Calculated properties

| compound | space group | case | functional | remark | substitution energy [eV] |
|---|---|---|---|---|---|
| Y6As2SbBi3 | P-1 | La substituting for Y (next to 3 As and 3 Bi), 1 in 18 | DFT-PBEsol | - | -0.01 |
| rhombohedral Mo2AlC | R3m, rhombohedral | Nb_Mo defect (site 2 of 2), 1 out of 14 | DFT (r2SCAN) | - | -0.85 |
| CoNiCuAl2 | P3m1 | Au substituting for Cu, 1 in 6 | BLYP | doubtful: it includes the strain energy of another functional's geometry | -0.14 |
| cubic InNiBi | F-43m, cubic | Pt_Ni defect, 1 out of 8 | DFT (r2SCAN) | - | -0.88 |
| tetragonal TiWRu3Co3 | P-4m2, tetragonal | Mg_Ti defect, 1 out of 4 | PET-OMAD-S (machine-learned potential) | - | 2.08 |
| orthorhombic BiInS3 | Pnma, orthorhombic | Cd_Bi defect, 1 out of 8 | vdW-DF-cx | doubtful: it includes the strain energy of another functional's geometry | 1.20 |
| tetragonal TiRh2Sn | I4/mmm, tetragonal | W_Ti defect, 1 out of 8 | DFT (r2SCAN) | - | 2.88 |
| trigonal Sr3TaAl2O9 | P-3m1, trigonal | Ge_Al defect, 1 out of 6 | DFT-PBEsol | - | 1.78 |